- lanthanum telluride LaTe₃ (Cmcm): r2SCAN average volume per atom 33.4 A^3/atom
- Li₂Ti₃Pd₂AuInAl₂ (Imm2): B3LYP average volume per atom 16.4 A^3/atom
- Fe-Co-Be compound FeCo₂Be (Fm3̄m): r2SCAN average volume per atom 10.1 A^3/atom
- strontium lanthanum oxide Sr₃La₂O₆ (C2/m): HSE06 average volume per atom 18.7 A^3/atom